Calculated properties

Calculations on C16H14I2N2 in P21/c with r2SCAN + spin-orbit coupling yield a valence spin splitting of 0.00 meV, a valence spin splitting coefficient α of 0.00 eV Å, a conduction spin splitting of 0.00 meV and a conduction spin splitting coefficient α of 0.00 eV Å.

Calculations on Na2Mg(SO4)2·4H2O in P2_1/c, no. 14 with r2SCAN + spin-orbit coupling yield a valence spin splitting of 0.00 meV, a valence spin splitting coefficient α of 0.00 eV Å, a conduction spin splitting of 0.00 meV and a conduction spin splitting coefficient α of 0.00 eV Å.